First-principles data

PBEsol on rescaled r2SCAN geometries run on Al2Au (Fm-3m, no. 225), self-supporting film (orientation (111), thickness 0.35 nm), 3 atomic planes, Al termination top and bottom, bulk-truncated d_12(Al–Au) = 0.87 Å, 300 K, I ∥ [1-21] (remark: not checked against measurements) finished: ballistic Landauer conductance per unit width at μ − E_F = -0.2 eV = 4.55 G₀/nm, ballistic Landauer conductance per unit width at μ − E_F = -0.1 eV = 4.53 G₀/nm, ballistic Landauer conductance per unit width at μ − E_F = +0.1 eV = 4.32 G₀/nm, ballistic Landauer conductance per unit width at μ − E_F = +0.2 eV = 3.78 G₀/nm
HSE06 on r2SCAN geometries run on amorphous In-Zn oxide (In:Zn = 1:3), Zn atom (bonded to 5 O; 3.58 Å from the defect) at an O vacancy holding one H (charge -1; as H on metal; the missing O was bonded to 1 In and 3 Zn; nearest metals In at 1.5 Å, Zn at 1.8 Å, Zn at 1.9 Å, Zn at 2.2 Å and In at 3.3 Å) (remark: such values missed their lab check; a learned potential made the glass; it may ionize in a larger cell; metals trap two of the electrons, and in HSE06 such forms are almost never as stable as charge +1) finished: ⁶⁷Zn NQCC (C_Q) = -12.6 MHz
r2SCAN + T-matrix and Boltzmann transport run on beta-CSi, calcium substitutional on carbon, charge state +2, off-center Ca, free-carrier scattering neglected, defect concentration 1×10²⁰ cm⁻³ (remark: this method missed its lab check on dopants that give free carriers) finished: average phonon-defect scattering rate at 2 THz due to the mass difference only = 0.069 ns⁻¹, average phonon-defect scattering rate at 3 THz due to the mass difference only = 0.40 ns⁻¹, average phonon-defect scattering rate at 4 THz due to the mass difference only = 1.5 ns⁻¹, average phonon-defect scattering rate at 6 THz due to the mass difference only = 14 ns⁻¹, average phonon-defect scattering rate at 8 THz due to the mass difference only = 66 ns⁻¹, average phonon-defect scattering rate at 12 THz due to the mass difference only = 28 ns⁻¹
HSE06 run on OZn, defect pair of a nitrogen substitutional on oxygen and a sulfur substitutional on oxygen, energetically preferred configuration in each charge state (remark: not checked against measurements) finished: ΔV_rel (q = -1, E_F = E_V) = 13.1 Å^3, relaxation volume in charge state -1 with the Fermi level at the conduction band minimum = 10.5 Å^3, formation energy shift per percent of tensile biaxial (001) strain, q = -1, at E_F = E_V = -114 meV/%, strain derivative of the defect formation energy for uniaxial stress along [100] (tensile strain positive), charge state -1, E_F at the VBM, minimum over defect orientations = -39 meV/%, formation energy change per unit tensile strain under [100] uniaxial stress, highest value over orientations, q = -1, E_F at the valence band maximum = -28 meV/%